When Ge substituting for As in a sheet of BAs (1 in 16) is calculated with HSE06 (remark: doubtful: the run may have ended in a false, metastable or unconverged electronic or spin state), the computed widest gap near the Fermi level is 0.518 eV, the computed gap between filled and empty levels is 0.000 eV, the net spin moment of the cell is 1 μB and the largest spin moment on one atom is 0.212 μB.
When Ga2AlPAs2 (P3m1) is calculated with PBE, the computed widest gap near the Fermi level is 0.785 eV and the computed gap between filled and empty levels is 0.785 eV.
We ran r²SCAN on neutral interstitial O in HfZrTiGeO8 (I-4, #82) (24-atom cell) and found that its computed widest gap near the Fermi level is 3.504 eV and its computed gap between filled and empty levels is 3.504 eV.
We ran PBEsol+U on TlNaF2 (R-3m, #166) and found that its computed widest gap near the Fermi level is 2.594 eV and its computed gap between filled and empty levels is 2.594 eV.
We ran LDA on CaZrS3 (Pnma) and found that its computed widest gap near the Fermi level is 0.356 eV and its computed gap between filled and empty levels is 0.356 eV.
We ran PBE+D3(BJ) on a neutral Zr vacancy (next to 2 S and 4 Se) in Zr2Sn2S3Se5 (P1, #1) (24-atom cell) and found that its computed widest gap near the Fermi level is 0.662 eV and its computed gap between filled and empty levels is 0.662 eV.
When Zn0.8Mg0.2O (alloy, wurtzite, P63mc) is measured, the optical gap is 3.75 eV (film, 300 K, nominal composition, Mg fraction 0.1725 by EDX, Tauc plot of absorption). We ran PBE+D3 on MgZn4O5 (I-4m2, #119) and found that its computed widest gap near the Fermi level is 1.243 eV and its computed gap between filled and empty levels is 1.243 eV.
We ran PBE0 on a neutral O vacancy (next to 3 Mg and 1 Zn) in MgCdZn2O4 (P3m1, #156) (32-atom cell) and found that its computed widest gap near the Fermi level is 1.942 eV and its computed gap between filled and empty levels is 1.942 eV.